rev-vdW-DF2 predicts that breakdown of Al(CH<sub>2</sub>CHCH<sub>2</sub>)I<sub>2</sub> already adsorbed on Al/Ni-terminated NiAl(110) into AlI<sub>2</sub>* and CH<sub>2</sub>CHCH<sub>2</sub>* (remark: this method puts whole depositions too far uphill; a bond is so stretched that an adsorbate may be little more than its pieces) has a Δ<sub>r</sub>E for separately adsorbed species of 0.32 eV.

optB88-vdW//rev-vdW-DF2 predicts that the reaction Si2H6* → SiH3SiH2* + H* on Si-terminated tetragonal MoSi2(112) precovered with 12.1 O per nm² (1.24 nm² cell) (remark: not checked against measurements; the surface itself rearranges; the layer has a lower arrangement that the search missed; may include a further rebuilding of the surface) has a Δ<sub>r</sub>E for separately adsorbed species of -0.09 eV.